titanium ditelluride [P63/mmc] was studied in vdW-DF3-opt2, where its lowest zone-centre optic mode frequency (negative when imaginary) equals 26.11 cm^-1.

Within DFT (r2SCAN), ordered AlP0.2As0.2Sb0.6 [Imm2] (at 3 gigapascals) is found to have a lowest zone-centre optic mode frequency (negative when imaginary) of 55.92 cm^-1.